| Compound | Symmetry | System | Theory | Remark | Result |
|---|---|---|---|---|---|
| trirutile Ta2VO6 | - | substitutional Ti on the vanadium site (Ti_V), 1-in-4 replacement | PBEsol+DMFT | not the ground state | maximum long-time d-shell magnetic moment in the paramagnetic phase 2.890 μ_B; maximum short-time (τ = 0) d-shell moment 2.991 μ_B |
| orthorhombic GdCoSi3 | Fmm2 | - | PBEsol+DMFT | - | maximum long-time d-shell magnetic moment in the paramagnetic phase 0.062 μ_B; maximum short-time (τ = 0) d-shell moment 1.311 μ_B; quasiparticle mass enhancement factor m*/mb 1.073 |
| monoclinic Fe3Co6Ni2Pd4 | Cm | - | PBEsol+DMFT | - | maximum long-time d-shell magnetic moment in the paramagnetic phase 2.176 μ_B; maximum short-time (τ = 0) d-shell moment 2.584 μ_B |
| cubic nickel germanide | P2_13 | - | PBEsol+DMFT | - | maximum long-time d-shell magnetic moment in the paramagnetic phase 0.039 μ_B; maximum short-time (τ = 0) d-shell moment 0.973 μ_B; quasiparticle mass enhancement factor m*/mb 1.188 |
| CrRu5Si4 | P4/mmm | - | PBEsol+DMFT | not the ground state | maximum long-time d-shell magnetic moment in the paramagnetic phase 1.931 μ_B; maximum short-time (τ = 0) d-shell moment 2.743 μ_B |
| monoclinic Co3Ni8(100) surface | C2/m | 3.8 Å slab | PBEsol+DMFT | - | maximum long-time d-shell magnetic moment in the paramagnetic phase 1.517 μ_B; maximum short-time (τ = 0) d-shell moment 1.829 μ_B |
| rhombohedral Y2AlCo3 | R-3m | - | PBEsol+DMFT | - | maximum long-time d-shell magnetic moment in the paramagnetic phase 0.245 μ_B; maximum short-time (τ = 0) d-shell moment 1.443 μ_B; quasiparticle mass enhancement factor m*/mb 1.448 |
| rhombohedral Mg2InCr3S8 | R-3m | substitutional Zn on the Cr site (Zn_Cr), 1-in-6 replacement | PBEsol+DMFT | not the ground state | maximum long-time d-shell magnetic moment in the paramagnetic phase 3.136 μ_B; maximum short-time (τ = 0) d-shell moment 3.341 μ_B |
| monoclinic ZrVS4 | Pc | - | PBEsol+DMFT | - | maximum long-time d-shell magnetic moment in the paramagnetic phase 1.129 μ_B; maximum short-time (τ = 0) d-shell moment 1.958 μ_B; quasiparticle mass enhancement factor m*/mb 2.789 |
| tetragonal Y4FeZn3 | P4/mmm | substitutional Ga on the Zn site (Ga_Zn) (14-fold site), 1-in-12 replacement | PBEsol+DMFT | - | maximum long-time d-shell magnetic moment in the paramagnetic phase 1.959 μ_B; maximum short-time (τ = 0) d-shell moment 2.385 μ_B |
| orthorhombic MoIn2SbO8 | Cmmm | - | PBEsol+DMFT | not the ground state | maximum long-time d-shell magnetic moment in the paramagnetic phase 0.919 μ_B; maximum short-time (τ = 0) d-shell moment 1.656 μ_B |
| orthorhombic CaCu2O3 | Pmmn | - | PBEsol+DMFT | - | maximum long-time d-shell magnetic moment in the paramagnetic phase 0.783 μ_B; maximum short-time (τ = 0) d-shell moment 0.916 μ_B |
| Heusler MnFe2Si | - | substitutional Zn on the Fe site (Zn_Fe), 1-in-16 replacement | PBEsol+DMFT | - | maximum long-time d-shell magnetic moment in the paramagnetic phase 2.731 μ_B; maximum short-time (τ = 0) d-shell moment 3.058 μ_B |
| orthorhombic Fe3PtNi12 | Pmmm | neutral antisite Fe on the Ni sublattice (Fe_Ni) (site 4 of 5), 32-atom supercell | PBEsol+DMFT | - | maximum long-time d-shell magnetic moment in the paramagnetic phase 2.526 μ_B; maximum short-time (τ = 0) d-shell moment 2.751 μ_B |
| tetragonal ordered Y2NiAl0.75Ga0.25 | I4/mmm | - | PBEsol+DMFT | - | maximum long-time d-shell magnetic moment in the paramagnetic phase 0.112 μ_B; maximum short-time (τ = 0) d-shell moment 1.030 μ_B; quasiparticle mass enhancement factor m*/mb 1.152 |
| rhombohedral MnIr2Al4(0001) surface | R-3m | 6.7 Å slab | PBEsol+DMFT | - | maximum long-time d-shell magnetic moment in the paramagnetic phase 3.163 μ_B; maximum short-time (τ = 0) d-shell moment 3.368 μ_B |
| Ti2WRh | - | film with its surfaces parallel to the (110) planes, thickness of about 9 Å, with substitution of the outermost Ti by Zr | PBEsol+DMFT | - | maximum long-time d-shell magnetic moment in the paramagnetic phase 0.062 μ_B; maximum short-time (τ = 0) d-shell moment 1.569 μ_B; quasiparticle mass enhancement factor m*/mb 1.040 |
| BaMn2Ge2 | I4/mmm | (101) surface, 11.5 Å film | PBEsol+DMFT | - | maximum long-time d-shell magnetic moment in the paramagnetic phase 3.225 μ_B; maximum short-time (τ = 0) d-shell moment 3.424 μ_B |
| RuPt | P4/mmm | - | PBEsol+DMFT | - | maximum long-time d-shell magnetic moment in the paramagnetic phase 0.258 μ_B; maximum short-time (τ = 0) d-shell moment 1.623 μ_B; quasiparticle mass enhancement factor m*/mb 1.204 |
| trigonal VSiGe | P3_212 | - | PBEsol+DMFT | - | maximum long-time d-shell magnetic moment in the paramagnetic phase 0.246 μ_B; maximum short-time (τ = 0) d-shell moment 1.864 μ_B; quasiparticle mass enhancement factor m*/mb 1.254 |
| Sc3Mn2IrSn3 | Amm2 | - | PBEsol+DMFT | - | maximum long-time d-shell magnetic moment in the paramagnetic phase 3.483 μ_B; maximum short-time (τ = 0) d-shell moment 3.636 μ_B |
| tetragonal HfFeGe | P4/nmm | - | PBEsol+DMFT | - | maximum long-time d-shell magnetic moment in the paramagnetic phase 0.204 μ_B; maximum short-time (τ = 0) d-shell moment 1.715 μ_B |
| cubic V3Cr4W | Im-3m | - | PBEsol+DMFT | - | maximum long-time d-shell magnetic moment in the paramagnetic phase 0.161 μ_B; maximum short-time (τ = 0) d-shell moment 1.935 μ_B; quasiparticle mass enhancement factor m*/mb 1.225 |
| monoclinic Mg2RuCoSb2 | C2/c | neutral Co monovacancy (V_Co), 24-atom supercell | PBEsol+DMFT | - | maximum long-time d-shell magnetic moment in the paramagnetic phase 0.288 μ_B; maximum short-time (τ = 0) d-shell moment 1.399 μ_B |